Task: estimate the PBEsol at r²SCAN's lattice result for Te_Si-Clᵢ in Si (charge +1, C1 but nearly Cs symmetry, local vibrational mode: the only one, mainly a stretch of Si-Cl) (remark: may depend on the cell's size and k-points).
Answer: harmonic wavenumber ν̃ 521 1/cm

Task: estimate the r²SCAN on HSE06 geometries result for F_N-v_Ga in GaN (+2 charge state, S = 3/2, symmetry close to Cs) (remark: a state with opposed spins is lower; the ground state is unsure).
Answer: combined contribution of all fluorine atoms to the net spin magnetisation 0.01 electrons, combined contribution of all gallium atoms to the net spin magnetisation -0.04 electrons and combined contribution of all nitrogen atoms to the net spin magnetisation 3.03 electrons

Task: estimate the ωB97M-V/C-PCM//B3LYP-D4 result for HF₂⁻-mediated Si–O bond breaking with NH₄⁺ participation in the SiO₂ model compound Si(OSiH₃)₂F-OSiH₃ in water (3 additional explicit water molecules, 1 M preassociated etchant, associative pathway) (remark: this method missed its lab check).
Answer: Gibbs free energy of the reactant complex relative to the separated reactants at 25 °C 39.1 kJ/mol, Gibbs free energy change at 25 °C from the separated reactants to transition state 1 (Si-F bond-forming step) 54.3 kJ/mol, Gibbs free energy change for forming the intermediate adduct from the separated reactants at 25 °C 16.4 kJ/mol, free energy of the second transition state (Si–O bond breaking and hydrogen transfer) with respect to the isolated reactants at 25 °C 60.7 kJ/mol and G(product complex) − G(separated reactants) at 25 °C 12.3 kJ/mol

Q: What does LAK ΔSCF on r²SCAN geometries give for an O atom (neighbours In at 2.05 Å (which has 5 O), In at 2.15 Å (5 O), In at 2.31 Å (6 O), In at 2.54 Å (6 O); 2.59 Å from the defect) at an O vacancy (charge +2; the missing O was bonded to 3 In and 1 Zn; nearest metals In at 2.4 Å, In at 2.5 Å, Zn at 2.7 Å, In at 2.9 Å and Zn at 3.1 Å) in amorphous In-Ga-Zn oxide (In:Ga:Zn = 5:1:6) (remark: not checked against measurements; a learned potential made the glass; without the cell's charged background, about 0.2 eV higher per unit of positive charge)?
A: The O 1s core-level binding energy shift relative to the O average in the defect-free film is 0.50 eV.

Task: estimate the CCSD(T)//ωB97X-D3(BJ) result for the gas-phase dissociative electron attachment e⁻ + SiH2(NHMe2) → SiH2⁻ + HNMe2 (remark: not checked against measurements).
Answer: thermochemical onset at 0 K 0.35 eV

Q: What does ωB97M-V//ωB97X-D3(BJ) give for the gas-phase electron-impact dissociative ionization CH₂OH + e⁻ → H⁺ + HCHO + 2e⁻ (parent molecule: hydroxymethyl radical) (remark: not checked against measurements)?
A: The thermochemical onset at 0 K is 14.70 eV.

Q: What does r²SCAN give for a Ge3≡Ge• dangling bond near the GeO₂/Ge(001) interface (0.9 Å into the Ge from interface 1, total charge -1, reaction: Ge-H + H in a bond of the channel → bare Ge + H2) (remark: one path at one site in one model; the bonds that change differ from those named; not checked against measurements)?
A: The energy of the initial state relative to the neutral dangling bond alone, H2 in the gas and an electron at the conduction edge of Ge is 0.75 eV, the energy of the transition state relative to the neutral dangling bond alone, H2 in the gas and an electron at the conduction edge of Ge is 1.24 eV and the energy of the final state relative to the neutral dangling bond alone, H2 in the gas and an electron at the conduction edge of Ge is -0.37 eV.

Q: What does transition-state theory on r²SCAN-D4//PBE0-D3(BJ) give for the gas-phase reaction In(OEt)3 + NH3 → In(NH2)(OEt)2 + EtOH (remark: not checked against measurements; the saddle lies below the separated products; the reactants first form a complex; the barrier from the reactants' complex may be much higher)?
A: The base-10 logarithm of the per-molecule reaction rate in s⁻¹ at 200 °C and p(co-reactant) = 100 Pa is 5.8, the base-10 logarithm of the per-molecule reaction rate in s⁻¹ at 300 °C and p(co-reactant) = 100 Pa is 5.9 and the base-10 logarithm of the per-molecule reaction rate in s⁻¹ at 400 °C and p(co-reactant) = 100 Pa is 5.4.

Task: estimate the HISS result for O_i defect in amorphous In-Ga-Zn oxide, cation ratio In:Ga:Zn = 2:1:2 (where the defect of charge 0 is a peroxide species, each O coordinated to Ga and In, the first at 2.05 and 2.24 Å, the second at 1.91 and 2.21 Å, respectively) (remark: a learned potential made the glass; not checked against measurements, and a related check on crystals missed; one site in one model).
Answer: (0/2-) level's depth below the conduction band minimum 1.18 eV and (0/2-) level relative to the valence band maximum 2.14 eV

Q: What does CCSD(T)//ωB97X-D3(BJ) give for electron-impact ion-pair formation from gas-phase GeHF giving GeF⁺ and H⁻ (remark: not checked against measurements)?
A: The thermochemical onset at 0 K is 9.62 eV.

Q: What does r²SCAN + Boltzmann transport (3- and 4-phonon and isotope scattering) give for beta-Si₃N₄ (remark: this method missed its lab check; this method makes the pure crystal's conductivity far too high)?
A: The lattice thermal conductivity perpendicular to the c axis at room temperature is 141 W/m-K and the lattice contribution to the thermal conductivity in the c direction at room temperature is 333 W/m-K.
As measured, it has a thermal conductivity of 180 W/(m K) (β, along c, individual grain in sintered ceramic, thermoreflectance microscopy).

Task: estimate the HSE result for Lu,Nb-codoped polar orthorhombic ZrO₂ (Pca2₁) with 12.5% Lu and 12.5% Nb on the cation sites (zero stress, one Zr₂₄Lu₄Nb₄O₆₄ special quasirandom structure (SQS)) (remark: not checked against measurements).
Answer: mean electronic dielectric constant 4.73

Task: estimate the r²SCAN result for interstitial hydrogen close to the interface of SiO₂ with the (001) face of silicon (model 3) (5.6 Å from interface 1 in a-SiO₂, bonded to 1 O for q = +1 and to 1 Si for q = -1) (remark: one site in one model; one charge is only metastable; a lower state of another sort isn't counted; the same calculation in HSE06 missed its lab check).
Answer: Et − Ev (+1/0), Si 1.24 eV

Q: What does ωB97M-V//ωB97X-D3(BJ) give for the gas-phase dissociation Ru(PhEt)(cod)⁻ → Ru(PhEt)⁻ + cod (PhEt: ethylbenzene, cod: 1,5-cyclooctadiene) (remark: not checked against measurements; the ion is at best metastable; a dipole-bound anion wouldn't show in this basis)?
A: The dissociation energy D_0 is 2.88 eV.

Task: estimate the ωB97M-V//ωB97X-D3(BJ) result for electron-impact ion-pair formation from gas-phase TeOBr giving TeO⁺ and Br⁻ (remark: not checked against measurements).
Answer: thermochemical onset at 0 K 8.07 eV

Task: estimate the BEEF-vdW on rescaled rev-vdW-DF2 geometries result for Br in place of one Si atom 4.6 Å below the Si-terminated NiSi2(111) surface (remark: the same calculation in rev-vdW-DF2 missed its lab check on pure metals).
Answer: Br-for-Si substitutional energy with μ(Br) = E(HBr, gas) − ½E(H₂, gas) and μ(Si) = E(solid Si) per atom 3.41 eV